{"formula": "SiH3N(CH3)2 + BBr3 → SiH2BrN(CH3)2 + BHBr2 ligand-exchange transition state in the gas phase", "case": "on the singlet potential energy surface", "xc": "ωB97X-D3(BJ)", "B-H distance (forming bond) [Å]": 1.24, "Mayer bond order (MBO) of the B–H bond being formed": 0.69}